1. tetragonal Hf2Ge (space group I4/mcm), Ca_Hf, sublattice concentration 1/16: r2SCAN meta-GGA substitution energy 2.16 eV